Ti₅Si₃ in P6₃/mcm, Zr_Si defect, element-rich limits at μ_i = μ_i(pure element) or where a vacancy formation energy reaches zero, other compounds neglected | PBEsol on r2SCAN geometries (remark: not checked against measurements) | solution energy of Zr under Ti-rich conditions, relative to bulk Zr 1.86 eV | solution energy of Zr under Si-rich conditions, relative to bulk Zr 4.10 eV
amorphous In-Ga oxide (In:Ga = 2:1), O atom (neighbours Ga at 1.84 Å (which has 4 O), In at 2.18 Å (6 O), In at 2.20 Å (5 O); 2.19 Å from the defect) at an O vacancy (charge +2; the missing O was bonded to 2 In and 1 Ga; nearest metals In at 2.0 Å, In at 2.1 Å, Ga at 2.4 Å, In at 2.9 Å and Ga at 3.4 Å) | HSE06 on r2SCAN geometries (remark: such values missed their lab check; a learned potential made the glass; includes a lasting rearrangement of the glass) | nuclear quadrupole coupling constant C_Q of ¹⁷O 5.37 MHz | quadrupolar asymmetry parameter η_Q 0.12
first transition state (TS1) for breaking the Si-N bond of the Si3N4 model cluster Si(NH₂)₃-NH₂ with HF₂⁻(aq), 4 further explicit waters, etchant at 1 mol/L, associative path; at this point: Si-F forms | ωB97M-V/SMD//B3LYP-D4 | WBI(Si–N_leaving) 0.55 | partial charge on the central Si from IAO population analysis 1.75 e | IAO partial charge of the leaving nitrogen atom -0.79 e | Wiberg index for the partially formed Si-F bond 0.15
GaAs, V_As-Hᵢ complex, M_tot = 1 μ_B at q = +1, M_tot = 0 μ_B at q = 0 | r2SCAN (remark: one charge is never the lowest (negative U)) | offset ΔQ of the potential energy curve minima for charge states +1 and 0 10.17 amu^½ Å | peak atomic displacement for the +1/0 charge-state pair 0.88 Å